According to rev-vdW-DF2, an ordered monolayer of the carboxylic acid C5H10O2 (R-COOH → RCOO* + ½ H2, R = butyl) on bare Cu(100) surface (3.94 molecules per nm², 1 per cell) (remark: this kind of calculation missed its lab check; such tilts were far too large) has a chain tilt angle from the surface normal of 57 degrees.